DFT results

Si–O bond cleavage in SiF₃-OSi(OH)₃ (a cluster model of SiO₂) by HF₂⁻ in aqueous solution, 1 further explicit water, etchant at 1 mol/L, associative path by PBE0-D3(BJ)/SMD//B3LYP-D4 (remark: this method missed its lab check; with so few waters the barrier may be far off) → Gibbs energy barrier at 25 °C (largest rise from the reactants or any minimum reached first) 44.1 kJ/mol, log10 of the Eyring rate per bond in s⁻¹ (25 °C, 1 mol/L of etchant) 5.1
excess Fe atom dissolved in fluorosilicate glass (SiOF) at 7% F, charge +2, Fermi level at mid-gap, mean over cells' lowest sites by DD-PBE0 on r²SCAN geometries (remark: not checked against measurements; the glass is a bond-switching model) → solution energy (against a free Fe atom) -2.01 eV
interstitial O at the coincidence interface of B20 CoSi(001) with O-terminated α-quartz SiO2(0001), one solute atom per 1.54 nm², matched at 8:7 surface cells, rotated by 0°, SiO2 strained by 2.9% and 1.8% by GGA-PBEsol (remark: the same calculation in r2SCAN missed its lab check; an idealized interface, with no sites tried inside the SiO2; the partner has distorted; the host has moments that may be an artifact; the interface was relaxed in a higher electronic state; the conductor would break within itself first; the fracture surfaces are metastable; the bare oxygen-rich face may have a lower form) → Rice-Wang change in the work of separation per solute atom (negative if embrittling) (solute on the CoSi fracture surface) -0.14 eV
aqueous conversion of [Fe(C9H6NO)(H2O)4]²⁺ (octahedral, sextet, ligand bound by 1 phenolic O and 1 ring N) to [Fe(C9H7NO)(OH)(H2O)4]²⁺ (octahedral, sextet, ligand bound by 1 phenolic O, protonated at ring N), balanced by liquid water; ligand, in any protonation state: 8-hydroxyquinolinate by LC-ωPBE-D3(BJ)/SMD//B3LYP-D4 with no outer waters (remark: not checked against measurements; a ligand is largely a radical, so the oxidation state is only formal) → standard Gibbs energy change at 25 °C 24.2 kJ/mol
monoclinic ZrO2 (P21/c), C on O's site next to Ti on Zr's site, charge +1, spin 1/2, on the O site with 3 Zr at a mean 2.09 Å, about C1 symmetry, nucleus: O with 2 Zr at 2.01 to 2.03 Å and 1 Ti at 2.28 Å, 2.61 Å from the atom with the most spin by HSE06 (remark: this charge is never the stable one) → net p spin on the atom (in its PAW sphere) 0.022 electrons
bare GaSb(110), etch step NF3(g) → F (on 1 Ga) + NF2 (on 1 Sb) (NF3 breaking its N-F bond), 1.58 nm² cell by HSE06-D3(BJ)//r²SCAN+rVV10 (remark: not checked against measurements) → adsorption energy before reaction (negative if bound) -0.15 eV, reaction energy (from the separated reactants to the product) -1.96 eV
non-crystalline Al₂O₃ carrying 7.2 OH per nm² of surface, surface O atom (bonded to H and Al, and to Zr of the adsorbate; 0.5 Å below the adsorbate-free surface's top heavy atom) beside reacted Zr(NEtMe)4 (turned into C12H33N4Zr (with H from the slab, on O)), coverage 0.45 per nm² by PBEsol ΔSCF on r²SCAN+rVV10 geometries (remark: its lab check passed, but had no case like this; one small patch, and a learned potential made the glass; the surface is metastable, as it has a lower form; other products may be lower) → core-level O 1s binding energy (from the vacuum level of the adsorbate-free surface, calibrated to one measured line) 536.88 eV, core-level O 1s binding-energy shift (relative to the substrate's own line) 0.84 eV
gaseous PtH(CH2CHCH2)2(SiH3) by ωB97X-D3(BJ) → dipole moment 3.28 D
a 6-layer stack of BN in Ab Bc Ca Bc Ab Bc stacking, sites lettered from the bottom, anions in capitals by r²SCAN+rVV10 (remark: not checked against measurements) → mean electrostatic potential at layer 2's atoms minus layer 1's (from the bottom) 143.4 mV, electron transfer upward from layer 1 to layer 2 -3.27 ×10¹² cm⁻², mean electrostatic potential at layer 3's atoms minus layer 2's (from the bottom) 122.5 mV, electron transfer upward from layer 2 to layer 3 -3.25 ×10¹² cm⁻², mean electrostatic potential at layer 4's atoms minus layer 3's (from the bottom) -121.1 mV, electron transfer upward from layer 3 to layer 4 3.26 ×10¹² cm⁻²
α-quartz SiO₂, complex of gallium incorporated on the silicon sublattice and sulfur incorporated on the oxygen sublattice, charge +2, spin 1/2, about C1 symmetry, nucleus: O with 2 Si at 1.60 to 1.64 Å, 2.99 Å from the atom with the most spin by HSE06 → isotropic ¹⁷O hyperfine coupling a -10.2 MHz, axial ¹⁷O hyperfine coupling b (A∥ = a + 2b) -2.04 MHz, quadrupole coupling eQVzz/h of ¹⁷O -5.71 MHz, field-gradient asymmetry η 0.28, net spin on the atom (in its Voronoi cell) 0.013 electrons, net s spin on the atom (in its PAW sphere) 0.001 electrons
H-covered Ge(110) with one adatom bound to each topmost Ge, etch step Cl2(g) → Cl (on a further Ge) + Cl (on the site's own Ge and its neighbour Ge), with the surface's Ge-Ge and Ge-Ge (the named bond) parted (the first reaction of Cl2 near the Ge-Ge chain bond of (*Ge)(*GeH)2GeCl), 1.36 nm² cell by rev-vdW-DF2//r²SCAN+rVV10 (remark: not checked against measurements) → adsorption energy before reaction (negative if bound) -0.30 eV, reaction energy (from the separated reactants to the product) -0.86 eV
clean Ru(0001), band of the up-and-down vibration of H bonded to three Ru (one mode per cell) at the reacting site after the step OMe* → H2C=O* + H* (earlier: OMe is adsorbed alone), 1.0 nm² cell by GGA-PBEsol (remark: such values missed their lab check in r2SCAN+rVV10; the product may have lower forms) → harmonic wavenumber 1216 cm-1
amorphous In-Ga-Zn oxide (In:Ga:Zn = 5:1:3), O atom (bonded to 2 In and 2 Zn at 1.97 to 2.23 Å), defect-free, quenched sample 6 by r²SCAN (remark: such values missed their lab check; a learned potential made the glass; the sign means little, as η is near 1) → quadrupole coupling C_Q of ¹⁷O 1.92 MHz, field-gradient asymmetry η 0.95
aqueous-phase ligand substitution step [TiO(C₂H₄O₂)(H₂O)₄]²⁺ + C₂H₄O₂ ⇄ [TiO(C₂H₄O₂)₂(H₂O)₃]²⁺ + H₂O, ligand, in any protonation state: acetate by ωB97M-V/SMD//B3LYP-D4 with no outer waters (remark: not checked against measurements, and ωB97M-V/SMD's mean absolute error on binding constants is 9.3 log units) → log10 of the equilibrium constant at 25 °C -3.2, standard Gibbs energy of reaction at 25 °C 18.2 kJ/mol
ZrSiO4 (I41/amd), P on Si's site next to Y on Zr's site, charge +1, spin 1/2, about Cs symmetry, nucleus: Zr with 8 O at 2.06 to 2.28 Å, 2.28 Å from the atom with the most spin by HSE06 (remark: the isotropic part is numerically unsure by about 3 MHz; the isotropic part lacks core polarization) → principal ⁹¹Zr hyperfine value (smallest in size) 6.17 MHz, principal ⁹¹Zr hyperfine value (middle in size) 6.60 MHz, principal ⁹¹Zr hyperfine value (largest in size) 7.51 MHz
DB_In (back bonds to 2 As + 1 O) near the Al₂O₃/InAs interface on the In-terminated (001) face of InAs, 0.7 Å into the InAs from interface 2, the lower cation-terminated (001) face of InAs against Al2O3, total charge +1, reaction: In-H + H on an anion → bare In + H2 by r²SCAN + harmonic transition-state theory (remark: one path at one site in one model; only H's modes are counted, with one too many at the saddle; no tunnelling; not checked against measurements) → kinetic isotope effect on the forward rate, hydrogen over deuterium (at 125 °C) 1.6, kinetic isotope effect on the forward rate, hydrogen over deuterium (at 400 °C) 1.2